{"formula": "the reaction Ni(CH2CHCH2)(Cp)* → Ni(cyclo[CCHCHCHCH])(CH2CHCH2)* + H* on Al/Ni-terminated NiAl(110) precovered with 0.6 Ni(Cp) per nm²", "case": "1.64 nm² cell", "xc": "r2SCAN+rVV10//rev-vdW-DF2", "remark": "this method puts whole depositions too far uphill", "reaction energy (each species adsorbed separately) [eV]": -1.01}
{"formula": "pristine Cu(111)", "case": "reaction [C4H9S]* + Zr(NMe2)4 → NMe2* + [C4H9S]Zr(NMe2)3 (Zr(NMe2)4 = tetrakis(dimethylamido)zirconium) at a full inhibitor layer of butanethiol (bound by BuSH → C4H9S* + ½ H2; 6.1 per nm²), less one molecule per cell,, 1.48 nm² cell", "xc": "optB88-vdW//r2SCAN+rVV10", "remark": "not checked against measurements; a surface atom is drawn up, over an unknown barrier; the separated products may be too high", "reaction energy (from the separated reactants to the separated products) [eV]": 1.69}
{"formula": "amorphous MoO3 with 4.1 × 10¹⁴ OH/cm² (model of Mo native oxide)", "case": "reaction [C4H9S]* + Hf(NMe2)4 → NMe2* + [C4H9S]Hf(NMe2)3 (Hf(NMe2)4 = tetrakis(dimethylamido)hafnium) at a full inhibitor layer of butanethiol (bound by BuSH + OH* → C4H9S* + H2O; 4.1 per nm²), less one molecule per cell,, 1.46 nm² cell", "xc": "HSE06-D3(BJ)//r2SCAN+rVV10", "remark": "not checked against measurements; one patch of a glass that a learned potential made", "reaction energy (from the separated reactants to the separated products) [eV]": 1.05}
{"formula": "the reaction SiCl2I* → SiCl2* + I* on Si-terminated ZrSi2(021) (axes c < a < b)", "xc": "RPBE//rev-vdW-DF2", "remark": "not checked against measurements", "reaction energy (each species adsorbed separately) [eV]": -0.93}
{"formula": "a-InGaZnO4 (6.9 OH/nm²)", "case": "reaction O-H* + Hf(NMe2)4 → O-Hf(NMe2)3* + HNMe2 (Hf(NMe2)4 = tetrakis(dimethylamido)hafnium) at a full inhibitor layer of (dimethylamino)trimethylsilane (bound by SiMe3(NMe2) + H* → SiC3H9* + C2H7N; 3.4 per nm²), 1.16 nm² cell", "xc": "optB88-vdW//r2SCAN+rVV10", "remark": "not checked against measurements; a surface atom is drawn up, over an unknown barrier; one patch of a glass that a learned potential made; the slab has a lower form", "reaction energy (from the separated reactants to the adsorbed products) [eV]": 0.65, "reaction energy (from the separated reactants to the separated products) [eV]": 0.59}
{"formula": "PO* + * → O* + P* on Co/Si-terminated CoSi(100), with * a surface site", "xc": "optB88-vdW//rev-vdW-DF2", "remark": "not checked against measurements", "reaction energy (each species adsorbed separately) [eV]": -0.29}
{"formula": "splitting of surface-bound MoO(NH)Cl into surface-bound MoO(NH) and one chlorine adatom on the (001) face of beta-Mo2N terminated by molybdenum and nitrogen", "xc": "optB88-vdW//rev-vdW-DF2", "remark": "this method puts whole depositions too far uphill", "reaction energy (each species adsorbed separately) [eV]": -0.43}
{"formula": "β-Si3N4(0001) with 6.0 × 10¹⁴ cm⁻² OH and 6.0 × 10¹⁴ cm⁻² NH", "case": "reaction OH* + Hacac → acac* + H2O (Hacac = acetylacetone (enol)), 1.50 nm² cell", "xc": "HSE06-D3(BJ)//r2SCAN+rVV10", "remark": "not checked against measurements; the slab has a lower form", "reaction energy (from the separated reactants to the adsorbed products) [eV]": -0.27, "reaction energy (from the separated reactants to the separated products) [eV]": 0.11, "desorption energy of the gaseous product [eV]": 0.38}
{"formula": "4H-SiC(0001) surface with one OH group bonded to each topmost Si", "case": "reaction O-H* + SiMe3(NMe2) → O-SiMe3* + HNMe2 (SiMe3(NMe2) = (dimethylamino)trimethylsilane), 0.98 nm² cell", "xc": "ωB97M-V//r2SCAN+rVV10", "remark": "not checked against measurements; on the hexagonally stacked one of this polytype's two terraces", "reaction energy (from the separated reactants to the adsorbed products) [eV]": -0.88, "reaction energy (from the separated reactants to the separated products) [eV]": -0.47, "desorption energy of the gaseous product [eV]": 0.42}
{"formula": "the reaction CO* → C* + O* on Si-terminated C54-TiSi2(111)", "xc": "RPBE//rev-vdW-DF2", "remark": "not checked against measurements; the surface itself rearranges", "reaction energy (each species adsorbed separately) [eV]": -0.66}
{"formula": "reaction SiH3OC(CH3)(CHC(CH3)(O))* → acac* + SiH3* on Sc/Si-terminated ScSi(010) (axes c < a < b)", "case": "acac: acetylacetonate", "xc": "rev-vdW-DF2", "remark": "not checked against measurements; the program warned about an electronic state; a lower, chelated state may have been missed", "reaction energy (each species adsorbed separately) [eV]": -0.47}
{"formula": "W(110) with 3.5×10¹⁴ F/cm² on its terrace", "case": "etch step *WO2 + *F → WO2F(g) (the W is an adatom, and takes F from the terrace), 1.13 nm² cell", "xc": "r2SCAN+rVV10", "remark": "not checked against measurements", "reaction energy (to the adsorbed products, before desorption) [eV]": -0.17}
{"formula": "clean TiN(100) surface", "case": "reaction RuO4 → RuO3* + O* at a full inhibitor layer of N,N-dimethylaniline (bound by PhNMe2 → C8H10N* + ½ H2; 2.2 per nm²), less one molecule per cell,, 1.78 nm² cell", "xc": "optB88-vdW//r2SCAN+rVV10", "remark": "not checked against measurements; its electronic state is in doubt; other bonds change too", "reaction energy (from the separated reactants to the adsorbed products) [eV]": -8.20}
{"formula": "clean Si(001)-2×1", "case": "reaction PH3(g) → PH2* + H* (dissociative adsorption) at neighbouring atoms of two dimers in one row (bare Si and bare Si), 2.36 nm² cell", "xc": "rev-vdW-DF2//r2SCAN+rVV10", "remark": "not checked against measurements; the path was followed in a higher electronic state", "reaction energy (from the separated reactants to the product) [eV]": -1.84}
{"formula": "surface reaction Rh(CH2CHCH2)(ads) + H(ads) → Rh(ads) + CH3CHCH2(ads) on Rh(211)", "xc": "rev-vdW-DF2", "remark": "this method puts whole depositions too far uphill", "reaction energy (each species adsorbed separately) [eV]": 0.33}
{"formula": "a-SiO2 (4.1 OH/nm²)", "case": "reaction O-H* + RuO4 → O-RuO3(OH)* at a full inhibitor layer of 1,2,4-triazole (bound by triazole + OH* → C2H2N3* + H2O; 3.4 per nm²), 1.45 nm² cell", "xc": "HSE06-D3(BJ)//r2SCAN+rVV10", "remark": "not checked against measurements; one patch of a glass that a learned potential made; the slab has a lower form", "reaction energy (from the separated reactants to the adsorbed products) [eV]": 1.73}
{"formula": "a-HfO2 (6.7 OH/nm²)", "case": "reaction Hf(NMe2)4 → HfC8H24N4(H)* (in which the surface's O-H bond parts, with what it took from the surface in brackets; Hf(NMe2)4 = tetrakis(dimethylamido)hafnium) at a full inhibitor layer of methoxytrimethylsilane (bound by SiMe3(OMe) + H* → SiC3H9* + CH4O; 2.5 per nm²), less one molecule per cell,, 1.19 nm² cell", "xc": "HSE06-D3(BJ)//r2SCAN+rVV10", "remark": "not checked against measurements; one patch of a glass that a learned potential made", "reaction energy (from the separated reactants to the adsorbed products) [eV]": -1.50}
{"formula": "hydroxylated hexagonal La2O3(0001), with 10.0 OH per nm²", "case": "reaction O-H* + O-HfCl3* → (O)2HfCl2* + HCl (later ligand exchange; following O-H* + HfCl4 → O-HfCl3* + HCl; the grafted Hf is bonded to one O and two OH of the surface), 1.20 nm² cell", "xc": "ωB97M-V//r2SCAN+rVV10", "remark": "not checked against measurements", "reaction energy (to the separated products) [eV]": 2.31, "reaction energy (to the separated products, at the best site found) [eV]": 1.84, "reaction energy (to the adsorbed products, before desorption) [eV]": 1.86, "desorption energy of the gaseous product [eV]": 0.44}
{"formula": "H transfer from adsorbed H2O to adsorbed acac, giving Hacac* + OH*, on Ru(10-15)", "case": "Hacac: acetylacetone (enol), acac: acetylacetonate", "xc": "rev-vdW-DF2", "remark": "not checked against measurements", "reaction energy (each species adsorbed separately) [eV]": -0.22}
{"formula": "MoH_ads → Mo_ads + H_ads on tetragonal-phase MoSi2(112), Si-terminated", "xc": "r2SCAN+rVV10//rev-vdW-DF2", "remark": "this method puts whole depositions too far uphill", "reaction energy (each species adsorbed separately) [eV]": -0.07}
{"formula": "Si0.5Ge0.5(100)-(2×1) with its dimer atoms each bearing one F", "case": "etch step (*Ge)2(*SiF)GeF + H(g) → (*Ge)2GeHF + *SiF• (H• breaking the Ge-Si dimer bond, from the Ge side), 1.22 nm² cell", "xc": "HSE06-D3(BJ)//r2SCAN+rVV10", "remark": "not checked against measurements; one random arrangement of the alloy", "reaction energy (from the separated reactants to the product) [eV]": -1.23, "reaction energy (from the separated reactants to the product, at the best site found) [eV]": -1.36}
{"formula": "surface reaction CoF(ads) → Co(ads) + F(ads) on Co(0001)", "xc": "optB88-vdW//rev-vdW-DF2", "remark": "this method puts whole depositions too far uphill", "reaction energy (each species adsorbed separately) [eV]": 0.30}
{"formula": "the reaction iPr-amd* → CH3CH(CH3)NC(CH2)NCH(CH3)CH3* + H* on Ni/Si-terminated NiSi(111)", "case": "iPr-amd: N,N'-diisopropylacetamidinate", "xc": "rev-vdW-DF2", "remark": "not checked against measurements", "reaction energy (each species adsorbed separately) [eV]": 0.13}
{"formula": "amorphous SiBCN with 8% H (modelled as Si28B24N54C8H10)", "case": "reaction B-N + H2O → B-OH + H-N of one molecule with one B-N bond, at one 1.51 Å bond picked as typical, with the attacked B bonded to 2 N and 1 C, and the leaving N to 1 B and 2 Si at angles of 124° and 140° to the bond", "xc": "PBE0-D3(BJ) on r2SCAN+rVV10 geometries", "remark": "the same calculation in r2SCAN+rVV10 missed its lab check on reaction energies; the glass is a bond-switching model; this glass's gap and easiest reactions may be those of defects", "reaction energy (from the free gas and the empty glass, negative if favourable) [eV]": -0.62}
{"formula": "amorphous SiO2 with one OH group per six Si atoms (Si36O75H6 model)", "case": "reaction Si-O + NH3 → Si-NH2 + H-O of one molecule with one Si-O bond, at one 1.63 Å bond picked for a low transition state, with the attacked Si bonded to 4 O, and the leaving O to 2 Si at an angle of 138° to the bond", "xc": "PBE0-D3(BJ) on r2SCAN+rVV10 geometries", "remark": "the same calculation in r2SCAN+rVV10 missed its lab check on reaction energies; the glass is a bond-switching model", "reaction energy (from the free gas and the empty glass, negative if favourable) [eV]": -0.04}
{"formula": "step c-[C(CH2)CHCHCHCH](ad) → c-[C(CH2)CCHCHCH](ad) + H(ad) on the Si-terminated (011) facet of PtSi (b < a < c)", "xc": "RPBE//rev-vdW-DF2", "remark": "not checked against measurements", "reaction energy (each species adsorbed separately) [eV]": 0.33}
{"formula": "a-Ta2O5 (4.7 OH/nm²)", "case": "reaction Ru(tmm)(CO)3 → Ru(tmm)(CO)2* + CO (Ru(tmm)(CO)3 = tricarbonyl(trimethylenemethane)ruthenium) at a full inhibitor layer of trimethoxy(propyl)silane (bound by Si(nPr)(OMe)3 + H* → SiC5H13O2* + CH4O; 1.6 per nm²), 1.27 nm² cell", "xc": "ωB97M-V//r2SCAN+rVV10", "remark": "not checked against measurements; one patch of a glass that a learned potential made; the slab has a lower form", "reaction energy (from the separated reactants to the adsorbed products) [eV]": 0.19, "reaction energy (from the separated reactants to the separated products) [eV]": 0.52}
{"formula": "Si(001)-(2×1) with H on the surrounding sites and one subsurface As atom right under the reaction site", "case": "reaction Cl* + H* → HCl(g) (recombinative desorption) at neighbouring atoms of two dimers in one row (Si-Cl and Si-H), 2.36 nm² cell", "xc": "r2SCAN+rVV10", "remark": "not checked against measurements", "reaction energy (to the separated products) [eV]": 2.18, "reaction energy (to the adsorbed products, before desorption) [eV]": 1.94, "desorption energy of the gaseous product [eV]": 0.24}
{"formula": "amorphous Si36N22C28H54 (SiCN:H, [H] = 39 at.%)", "case": "reaction Si-C + HCl → Si-Cl + H-C of one molecule with one Si-C bond, lowest found in a search over such bonds", "xc": "r2SCAN on r2SCAN+rVV10 geometries", "remark": "the same calculation in r2SCAN+rVV10 missed its lab check on reaction energies; the glass is a bond-switching model", "reaction energy (from the free gas and the empty glass, negative if favourable) [eV]": -1.91}
{"formula": "bond scission of adsorbed CH2CH(CH2)O that gives CH2CH(CH)O* and H* on molybdenum (321)", "xc": "r2SCAN+rVV10//rev-vdW-DF2", "remark": "not checked against measurements", "reaction energy (each species adsorbed separately) [eV]": -0.22}
{"formula": "Ge(001)-(2×1) with all other surface sites capped by H", "case": "reaction BH3(g) → BH2* + H* (dissociative adsorption) at the two atoms of one dimer (bare Ge and bare Ge), 2.56 nm² cell", "xc": "RPBE//r2SCAN+rVV10", "remark": "not checked against measurements; other bonds change too", "reaction energy (from the separated reactants to the product) [eV]": -1.12}
{"formula": "Al(CH3CH(CH2)CH3)3Br* → Al(CH3CH(CH2)CH3)3* + Br* on the Al-terminated Al3Ta(110) surface", "xc": "r2SCAN+rVV10//rev-vdW-DF2", "remark": "this method puts whole depositions too far uphill", "reaction energy (each species adsorbed separately) [eV]": -0.07}